DFT results

r2SCAN+rVV10 run on GaN(10-10) surface without adsorbates, neutral Ca atom on Ga's site, periodic surface cell, 1.32 nm² (remark: includes a rearrangement of the surface) finished: mean length of the Ca atom's bonds to the host (in the top atomic layer) = 2.41 Å